Computed values

Q: What does DFT-r2SCAN give for 41.7Al2O3·25Ta2O5·33.3SiO2 glass (remark: a learned potential made the glass)?
A: The ΔEf is -3.015 eV atom⁻¹.

Task: estimate the r2SCAN+D3 result for Ge20Si19Te20.1S40.9 glass (remark: a learned potential made the glass).
Answer: ΔEf -0.321 eV atom⁻¹

Q: What does r2SCAN+D3 give for Ge35Sb7Te31.9S26.1 glass (remark: a learned potential made the glass)?
A: The ΔEf is -0.074 eV atom⁻¹.

Q: What does DFT-r2SCAN give for 59.2SiO2·24.6Y2O3·16.2Al2O3 glass (remark: a learned potential made the glass)?
A: The ΔEf is -3.280 eV atom⁻¹.

Q: What does DFT-r2SCAN give for amorphous Si72Y28 oxide (remark: a learned potential made the glass)?
A: The ΔEf is -3.148 eV atom⁻¹.

Task: estimate the DFT-r2SCAN result for amorphous Si95Sc5 oxynitride with 12% N (remark: a learned potential made the glass).
Answer: ΔEf -2.659 eV atom⁻¹

Q: What does DFT-r2SCAN give for 32.1Ta2O5·47.3SiO2·20.6Al2O3 glass (remark: a learned potential made the glass)?
A: The ΔEf is -2.969 eV atom⁻¹.

Task: estimate the r2SCAN+D3 result for Ge26As29Se16.6S28.4 glass (remark: a learned potential made the glass).
Answer: ΔEf -0.098 eV atom⁻¹

Q: What does DFT-r2SCAN give for 38.7Al2O3·22.6Ta2O5·38.7SiO2 glass (remark: a learned potential made the glass)?
A: The ΔEf is -3.001 eV atom⁻¹.

Q: What does r2SCAN+D3 give for Ge30Te11.2S58.8 glass (remark: a learned potential made the glass)?
A: The ΔEf is -0.218 eV atom⁻¹.

Task: estimate the DFT-r2SCAN result for Si0.71Ta0.29O1.481N0.442 glass (remark: a learned potential made the glass).
Answer: ΔEf -2.406 eV atom⁻¹

Q: What does DFT-r2SCAN give for Si0.4La0.37Al0.23O1.236N0.309 glass (remark: a learned potential made the glass)?
A: The ΔEf is -2.891 eV atom⁻¹.